RPA+rSE@PBEsol//r²SCAN+rVV10 run on H₂S on 1 ML H-capped Si(110) (one H atop each top Si), coverage 0.80 × 10¹⁴ cm⁻², molecular state (remark: not checked against measurements) finished: adsorption energy (negative if bound) = -0.15 eV
HSE06-D3//r²SCAN+rVV10 run on atomic F adsorbed on α-cristobalite SiO2(101) with 4.9 Si-CH3 per nm², at an adsorbate coverage of 0.61 per square nanometre (remark: not checked against measurements; at best metastable, as a reacted form is lower in r2SCAN+rVV10; a bond of the surface opens) finished: adsorption energy (negative if bound) = -0.56 eV, adsorption energy (against half a free F2 molecule) = 0.22 eV
RPA+rSE@PBEsol//r²SCAN+rVV10 run on AlMe2Cl adsorbed on amorphous HfO2 with 6.7 OH per nm², coverage 0.84 × 10¹⁴ cm⁻², molecular state (remark: not checked against measurements; one small patch, and a learned potential made the glass; counts from the monomer, though the vapour can be largely dimers) finished: adsorption energy (negative if bound) = -2.05 eV
rev-vdW-DF2//r²SCAN+rVV10 run on amorphous Al₂O₃ with 7.2 F per nm², with adsorbed TaCl₅, coverage 0.90 × 10¹⁴ cm⁻², molecular state (remark: not checked against measurements; one small patch, and a learned potential made the glass; the surface is metastable, as it has a lower form; a bond of the surface opens) finished: adsorption energy (negative if bound) = -1.28 eV